First-principles data

| crystal | symmetry | case | functional | remark | result | observed |
|---|---|---|---|---|---|---|
| trigonal zinc silicon nitride | P3m1, no. 156 | - | LDA | - | hole mass (harmonic mean over directions) 0.733 m_e | - |
| beta-GaAlO3 | C2/m | (100) surface, 11.8 Å film | LAK | doubtful: it includes the strain energy of another functional's geometry | surface energy 0.86 J/m² | - |
| monoclinic InGa2Al3N6 | Cm, no. 8 | neutral In-on-Ga antisite defect (site 2 of 2), 36-atom cell, chemical potentials of the pure elements | MACE-MPA-0 (machine-learned potential) | - | defect formation energy 1.30 eV | - |
| monoclinic Pt12PdAu2 | C2/m, no. 12 | - | PBE | - | energy of formation 0.01 eV per atom | - |
| rhombohedral GaAlP2(11-20) | R3m, no. 160 | thickness t = 7.8 Å | LAK | - | ionization potential 6.01 eV | - |
| rhombohedral Hg2STe | R3m, no. 160 | substitutional Bi on the Te site, 1/7 substitution | LAK | doubtful: it includes the strain energy of another functional's geometry | substitution energy 1.25 eV | - |
| θ-tantalum nitride | - | - | PBE | - | energy of formation -1.15 eV per atom | TaN (hexagonal): formation enthalpy -252.5 kJ/mol |
| tetragonal CsKH2F4 | I422, no. 97 | substitutional Ca on the K site, 1/4 substitution | BLYP | doubtful: it includes the strain energy of another functional's geometry | substitution energy 0.56 eV | - |
| orthorhombic ZrTaIr2Si2(1 0 0) | Pmn21, no. 31 | thickness t = 5.8 Å | LDA | - | work function 4.47 eV | - |
| monoclinic Sn3S2Se4 | Cm, no. 8 | 2D sheet, 1 monolayer | PBEsol | doubtful | mean electron mass 0.33 electron masses | - |
| BiSi2NbO8 | I-4m2 | (100) surface, 6.9 Å film | PBE | - | mean distance to the nearest neighbour 1.737 Å; distance between the film's outermost nuclei 5.911 Å; shortest distance between two atoms 1.613 Å | - |
| NiAs-type titanium monosulfide(10-10) | - | thickness t = 11.3 Å | PBEsol | - | work function 3.96 eV | - |
| triclinic CuZn2As2O8(0 0 1) | P-1, no. 2 | thickness t = 6.3 Å | PBEsol | - | largest spin moment on one atom 0.595 μB | - |
| trigonal Ru2PtNi(11-20) | P3m1, no. 156 | thickness t = 5.4 Å | LDA | doubtful: it includes the strain energy of another functional's geometry | surface energy 3.42 J/m² | - |
| rhombohedral PdCoOSe(11-20) | R3m, no. 160 | thickness t = 4.8 Å | LDA | - | density of states within about 0.2 eV of the Fermi level 1.152 states/eV per atom | - |
| ZnCd3S3Se | Amm2 | - | PBE+D3 | - | hole mass (harmonic mean over directions) 0.266 m_e; highest zone-centre vibration of the computed cell 298.3 cm⁻¹ | - |